sinoite (disilicon dinitride oxide), Sb(Si), μ_tot(q = -2) = 1 μB, μ_tot(q = -3) = 0 μB, q = -3 in a metastable atomic configuration by HSE06 + one-dimensional multiphonon theory (remark: one charge is never the lowest (negative U); the same atoms are lower as another defect; the repulsion is overstated; depends on where the coupling is taken; such values missed their lab check badly, and real capture can be far faster) => electron capture cross-section σn at room temperature via direct multiphonon emission, defect charge q = -2 before capture 3.7e-21 cm², electron capture cross-section σn at 150 K via direct multiphonon emission, defect charge q = -2 before capture 5.8e-23 cm², electron capture cross-section σn at 450 K via direct multiphonon emission, defect charge q = -2 before capture 2.5e-20 cm², electron capture coefficient Cn at room temperature by direct multiphonon capture, initial charge state -2 6.4e-14 cm³/s, Ea of the electron capture cross section around 300 K, defect initially in charge state -2 0.13 eV
α-cristobalite SiO2(101) with OSi(CH3)3 and OH surface densities of 2.4 and 2.4 nm⁻², respectively, band of the rock of CH3 bonded to Si (mixed with the Si-C stretch of CH3 bonded to Si; the 3rd highest in wavenumber of 3 such; one mode per cell) at the reacting site before the step O-H* + HfCl4 → O-HfCl3* + HCl, A_cell = 1.6 nm² by r²SCAN+rVV10 (remark: such values missed their lab check in r2SCAN+rVV10; one of several forms of this termination) => harmonic frequency ω 695 1/cm, harmonic band position after H → D exchange 544 1/cm
antipolar orthorhombic (Pbca) ZrO2 doped with 18.8 cat.% Ho, charge-compensated by oxygen vacancies on 4.69% of the O sites, unstressed, disorder represented by a single Zr26Ho6O61 quasirandom cell by r²SCAN+rVV10 (remark: not checked against measurements; the polar phase is strongly distorted; a more distorted form of the stress-free polar phase is lower; the antipolar phase is strongly distorted; a more distorted form of the stress-free antipolar phase is lower) => total energy relative to the ferroelectric orthorhombic phase (Pca21) -10.4 meV per formula unit
W(001)/o-Hf0.5Zr0.5O2/W(001) capacitor with an excess of 6.0 O/nm², O atom (bonded to 1 Si at 1.70 Å, 2 Hf at 2.19 to 2.28 Å and 1 Zr at 2.33 Å; bonded to the added Si; 4.4 Å into the orthorhombic Hf0.5Zr0.5O2 from the electrode's outer plane that the polarization points towards) at Si on Zr's site (3.5 Å into the orthorhombic Hf0.5Zr0.5O2 from the electrode's outer plane that the polarization points towards) in a stack by r²SCAN ΔSCF (remark: atoms' shifts narrowly missed their lab check; one small model of the interface; the stack has a lower, rebuilt form; atoms move off their sites; the oxide's binding energies are probably too high) => Fermi-level-referenced O 1s binding energy (calibrated with one measured line) 532.51 eV
Hf/C co-substituted B1-Al0.75Sc0.25N (Hf on 4.17% of cation sites, C on 4.17% of anion sites), unstressed, disorder represented by a single Al34Sc12Hf2C2N46 quasirandom cell by r²SCAN+rVV10 (remark: not checked against measurements) => lattice parameter a 4.207 angstrom
amorphous multicomponent oxide with In, Ga and Zn cations in a mole ratio of 1:2:1, O atom (neighbours Ga at 1.83 Å (which has 4 O), Ga at 1.90 Å (5 O), Zn at 2.02 Å (3 O); 3.66 Å from the defect) at an O vacancy holding one H (charge -1; as H on metal; the missing O was bonded to 1 In, 1 Ga and 1 Zn; nearest metals Ga at 1.8 Å, Zn at 2.1 Å, In at 2.6 Å, Zn at 3.0 Å and Ga at 3.2 Å) by HSE06 ΔSCF on r²SCAN geometries (remark: not checked against measurements; a learned potential made the glass; it may ionize in a larger cell; metals trap two of the electrons, and in HSE06 such forms are almost never as stable as charge +1; without the cell's charged background, about 0.2 eV higher per unit of positive charge) => O 1s chemical shift in binding energy, referenced to the average of all O sites in the defect-free film -1.02 eV
AlSb (F-43m), Na on Al's site, charge -2, no free-carrier scattering, 1e20 defects/cm³ by PBEsol (partly with r²SCAN force constants) + T-matrix and Boltzmann transport (remark: the same calculation in r2SCAN missed its lab check on dopants that give free carriers; rough, as an atom is too loosely held to be harmonic) => mode-averaged phonon scattering rate at 0.5 THz due solely to defect-induced mass disorder 9e-05 ns⁻¹, mode-averaged phonon scattering rate at 1 THz due solely to defect-induced mass disorder 0.0020 ns⁻¹, mode-averaged phonon scattering rate at 1.5 THz due solely to defect-induced mass disorder 0.029 ns⁻¹, mode-averaged phonon scattering rate at 2 THz due solely to defect-induced mass disorder 0.11 ns⁻¹, mode-averaged phonon scattering rate at 3 THz due solely to defect-induced mass disorder 0.045 ns⁻¹
β-Si3N4(10-10) surface terminated with 4.5 NH2 and 4.5 NH per nm², band of the Si-N stretch of NH2 bonded to Si (mixed with the antisymmetric Si-N stretch of NH bonded to two Si; 4 modes per cell) at the reacting site before the step N-H* + Hf(NMe2)4 → N-Hf(NMe2)3* + HNMe2, A_cell = 1.3 nm² by r²SCAN+rVV10 (remark: such values missed their lab check in r2SCAN+rVV10) => harmonic frequency ω of the band's lowest-frequency mode 802 1/cm, harmonic vibrational frequency of the band's highest mode 856 1/cm, harmonic wavenumber for polarization perpendicular to the surface 855 1/cm, harmonic vibrational frequency (E ∥ surface) 846 1/cm